Simulation summary

a free-standing θ-Al₂O₃(001) slab (C2/m) with 2 cation layers (indexed on a 11.8 × 2.9 × 5.6 Å cell, bare) was studied in r²SCAN+rVV10 (remark: not checked against measurements), where its energy of the crystal that it was cut from relative to the bulk α (corundum, R-3c) phase equals 76.9 meV per cation.